First-principles data

C15 YbFe2 (Fd-3m), neutral vacant iron site (Va_{Fe}), 24-atom supercell | HSE06 | mean density of states in a window of roughly ±0.4 eV centred on EF 0.688 states/eV per atom | near-EF spin polarization -68.89 % | cell spin magnetic moment 35.9 μB | largest local spin magnetic moment μ_spin 2.781 μB
LiTcF6 (Fm-3m), neutral lithium antisite on the technetium site (Li_{Tc}), 32-atom supercell | OFR2 (remark: doubtful: the average over energy may be far from the value at the Fermi level itself, and can even change the other way) | mean density of states in a window of roughly ±0.4 eV centred on EF 1.187 states/eV per atom
Ti2NbPd8 (P-1), Cu substituting for Pd (site 1 of 4), 1 in 24 | HSE06 | mean density of states in a window of roughly ±0.4 eV centred on EF 0.400 states/eV per atom
Sc2ZrAlC (P4/mmm), phosphorus incorporated on the carbon sublattice (P_{C}), sublattice concentration 1/6 | r2SCAN | mean density of states in a window of roughly ±0.4 eV centred on EF 0.412 states/eV per atom
Au5CuBi (P4/mmm), germanium incorporated on the bismuth sublattice (Ge_{Bi}), sublattice concentration 1/4 | HISS | mean density of states in a window of roughly ±0.4 eV centred on EF 0.274 states/eV per atom
Y6PSe3S2 (C2/m) | HISS | mean density of states in a window of roughly ±0.4 eV centred on EF 0.305 states/eV per atom
Ti2Cu3Al3 (Pmmm), neutral titanium antisite on the aluminum site (Ti_{Al}) (site 1 of 3), 32-atom supercell | r2SCAN (remark: doubtful: the average over energy may be far from the value at the Fermi level itself, and can even change the other way) | mean density of states in a window of roughly ±0.4 eV centred on EF 0.718 states/eV per atom
BaNb4O6 (P4/mmm) | PBEsol | mean density of states in a window of roughly ±0.4 eV centred on EF 0.266 states/eV per atom
Au7Al3 (P6_3mc), mercury incorporated on the aluminum sublattice (Hg_{Al}), sublattice concentration 1/12 | HSE06 | mean density of states in a window of roughly ±0.4 eV centred on EF 0.232 states/eV per atom
V3Cr2W3 (Fmmm) | mBEEF | mean density of states in a window of roughly ±0.4 eV centred on EF 0.746 states/eV per atom
NbS (P-3m1) | PBEsol | mean density of states in a window of roughly ±0.4 eV centred on EF 0.608 states/eV per atom
HfTaC2 (R-3m), niobium incorporated on the tantalum sublattice (Nb_{Ta}), sublattice concentration 1/7 | LDA | mean density of states in a window of roughly ±0.4 eV centred on EF 0.278 states/eV per atom
Y6AsSe5 (C2/m) | LDA | mean density of states in a window of roughly ±0.4 eV centred on EF 0.453 states/eV per atom
Mg7Sb (P-6m2) | r²SCAN+D3(BJ) (remark: doubtful) | mean density of states in a window of roughly ±0.4 eV centred on EF 0.395 states/eV per atom
MgScS2 (R-3m), neutral vacant magnesium site (Va_{Mg}), 28-atom supercell | optB86b-vdW | mean density of states in a window of roughly ±0.4 eV centred on EF 0.399 states/eV per atom
CaCu2Zn2 (I4/mmm), neutral vacant zinc site (Va_{Zn}) (5-fold site), 30-atom supercell | vdW-DF-cx | mean density of states in a window of roughly ±0.4 eV centred on EF 0.431 states/eV per atom
BaCaMgZn (F-43m), neutral carbon in an interstitial position (C_{i}), 32-atom supercell | r²SCAN+SOC | mean density of states in a window of roughly ±0.4 eV centred on EF 0.785 states/eV per atom
Mg3Y3RhPd2 (P31m), neutral vacant palladium site (Va_{Pd}), 27-atom supercell | r2SCAN | mean density of states in a window of roughly ±0.4 eV centred on EF 0.703 states/eV per atom
TaMo4Si3 (C2/c), neutral molybdenum antisite on the tantalum site (Mo_{Ta}), 32-atom supercell | r2SCAN | mean density of states in a window of roughly ±0.4 eV centred on EF 0.603 states/eV per atom
Ba2Sr3Ga5Sn (P-6m2), antimony incorporated on the tin sublattice (Sb_{Sn}), sublattice concentration 1/4 | r2SCAN (remark: doubtful) | mean density of states in a window of roughly ±0.4 eV centred on EF 0.266 states/eV per atom
Ti2Ir2Co2ZnGa (P-4m2), aluminum incorporated on the zinc sublattice (Al_{Zn}), sublattice concentration 1/4 | r2SCAN | mean density of states in a window of roughly ±0.4 eV centred on EF 0.336 states/eV per atom | near-EF spin polarization 57.69 % | cell spin magnetic moment 5.437 μB | largest local spin magnetic moment μ_spin 1.175 μB
W4MoGe5Si5 (P1), aluminum incorporated on the germanium sublattice (Al_{Ge}) (next to 2 Ge, 3 Si and 5 W), sublattice concentration 1/10 | HSEsol | mean density of states in a window of roughly ±0.4 eV centred on EF 0.162 states/eV per atom
YNp3Sb4 (Pm-3m) | PBEsol+SOC | mean density of states in a window of roughly ±0.4 eV centred on EF 2.189 states/eV per atom | largest local spin magnetic moment μ_spin 3.343 μB | maximum magnitude of the site-projected orbital moment 4.028 μB | enthalpy of mixing ΔH_mix from the Fm-3m end members NpSb and YSb 1.920 meV atom⁻¹
FePd2Ni (P2/m), neutral nickel antisite on the palladium site (Ni_{Pd}) (next to 4 Fe, 2 Ni and 6 Pd), 32-atom supercell | EV93 | mean density of states in a window of roughly ±0.4 eV centred on EF 0.959 states/eV per atom | near-EF spin polarization -64.71 % | cell spin magnetic moment 34.56 μB | largest local spin magnetic moment μ_spin 3.102 μB
VNbO4 (P-6m2), neutral Nb vacancy, 24-atom cell | EV93 | mean density of states in a window of roughly ±0.4 eV centred on EF 0.404 states/eV per atom | near-EF spin polarization -7.31 % | cell spin magnetic moment 3.543 μB | largest local spin magnetic moment μ_spin 0.918 μB
TiPt2Ga (Pmmn), neutral gallium antisite on the titanium site (Ga_{Ti}), 32-atom supercell | PBEsol | mean density of states in a window of roughly ±0.4 eV centred on EF 0.548 states/eV per atom
NbV2 (Fd-3m) | r²SCAN+SOC (remark: doubtful: the average over energy may be far from the value at the Fermi level itself, and can even change the other way) | mean density of states in a window of roughly ±0.4 eV centred on EF 1.284 states/eV per atom
Y3RhZn2 (P4/mmm), platinum incorporated on the rhodium sublattice (Pt_{Rh}), sublattice concentration 1/4 | TPSS | mean density of states in a window of roughly ±0.4 eV centred on EF 0.711 states/eV per atom
IrNi2Sb6 (P-31m) | HISS | mean density of states in a window of roughly ±0.4 eV centred on EF 0.217 states/eV per atom
BaZnAlSi2 (I-4m2), cobalt incorporated on the silicon sublattice (Co_{Si}), dopant: Co, 10% | LDA | mean density of states in a window of roughly ±0.4 eV centred on EF 0.347 states/eV per atom
hexagonal W2N3, boron incorporated on the nitrogen sublattice (B_{N}) (3-fold site), sublattice concentration 1/24 | HSE06 | mean density of states in a window of roughly ±0.4 eV centred on EF 0.145 states/eV per atom
TiCoSi (P-62m), platinum incorporated on the silicon sublattice (Pt_{Si}) (next to 3 Co and 6 Ti), sublattice concentration 1/9 | r2SCAN (remark: doubtful: the average over energy may be far from the value at the Fermi level itself, and can even change the other way) | mean density of states in a window of roughly ±0.4 eV centred on EF 0.669 states/eV per atom